crystal & space group & method & result \\
\hline
C34H22F4 & P-1 & r²SCAN+rVV10 & nearest neighbours (C–H) 1.08 Å; nearest neighbours (C–C) 1.35 Å; nearest neighbours (C–F) 1.35 Å \\
Ba$_3$PN & Pmc2$_1$, #26 & r²SCAN+rVV10 & nearest neighbours (Ba–N) 2.53 Å; nearest neighbours (Ba–P) 3.32 Å \\
MnPS & Pmn21 & DFT-r2SCAN & nearest neighbours (P–S) 2.13 Å; nearest neighbours (Mn–P) 2.46 Å \\
Mg$_2$PdZn$_2$ & C2/c, #15 & DFT-r2SCAN & nearest neighbours (Pd–Zn) 2.59 Å; nearest neighbours (Mg–Zn) 2.75 Å \\